Lu3PdNi2 (P4/mmm), +2% biaxial strain in the (100) plane
functional: MS0
average DOS within approximately ±0.2 eV of the Fermi level: 0.631 states/eV per atom

orthorhombic ordered La2Ni2GeAs0.5P0.5 (No. 44), uniaxially strained by +0.8% along [010]
functional: PBEsol+DMFT
calculated energy gap: 0.00 eV

orthorhombic MoTlO4 (No. 65)
functional: MS2
calculated energy gap: 0.00 eV

Pd5Sn2 (P4/mmm)
functional: MACE-MPA-0 (machine-learned potential)
elastic constant C44: 61.13 GPa
isotropic Poisson ratio (VRH): 0.351
longitudinal acoustic velocity (polycrystalline average): 4.165 km s⁻¹
isotropic aggregate VS: 1.996 km s⁻¹
Debye temperature from elastic wave velocities: 255.5 K

tetragonal Ca2ReO4 (No. 139)
functional: MACE-MPA-0 (machine-learned potential)
V/N: 13.2 Å^3/atom

triclinic ordered Al0.5Ga0.5PTe2Se2 (No. 1), uniaxially strained by +1% along [100]
functional: HISS
calculated direct band gap: 1.772 eV

tetragonal CrAl (No. 129)
functional: GGA-PBEsol
V/N: 12.8 Å^3/atom

Sr2Ga2Bi (Cmmm), +2% biaxial strain in the (001) plane
functional: MACE-MPA-0 (machine-learned potential)
V/N: 30.8 Å^3/atom

tetragonal B2Sb3N4P (No. 119)
functional: PBEsol+D3(BJ)
average DOS within approximately ±0.2 eV of the Fermi level: 0.244 states/eV per atom

orthorhombic KCaClBr2 (No. 63)
functional: HSE
calculated energy gap: 6.02 eV

W2MoSiC4 (P3m1), -1% biaxial strain in the (0001) plane
functional: r2SCAN-L
average DOS within approximately ±0.4 eV of the Fermi level: 0.507 states/eV per atom

tetragonal Ba2HfGeO6 (No. 123)
functional: evGW0@PBEsol
photon energy at which the absorption coefficient reaches 10 μm⁻¹: 6.202 eV
reflectivity at 589 nm: 11.15 %
refractive index at 589 nm: 2.002
imaginary part of the refractive index at 589 nm: 0.000
refractive index at 193 nm: 2.487
imaginary part of the refractive index at 193 nm: 0.221

tetragonal Re3Pt12Co (No. 123)
functional: r²SCAN
ΔHf: 0.03 eV atom⁻¹

monoclinic Mn6ZnSn (No. 6)
functional: HSE
remark: doubtful: it includes the strain energy of another functional's geometry
ΔHf: 0.50 eV atom⁻¹

orthorhombic Nb2ZrTaW4Si4 (No. 38)
functional: r2SCAN+SOC
V/N: 15.5 Å^3/atom

trigonal CsHgGaF6 (No. 149)
functional: SCAN
remark: doubtful: it includes the strain energy of another functional's geometry
ΔHf: -2.49 eV atom⁻¹